First-principles data

Q: What does r2SCAN+rVV10 give for hydroxylated monoclinic HfO<sub>2</sub>(001) with a bridging OH coverage of 7.6 per nm², in which 0.9 OH per nm² have been replaced by Br (surface unit cell of 1.05 nm²)?
A: The broken back-bond count per simulation cell is 0.0.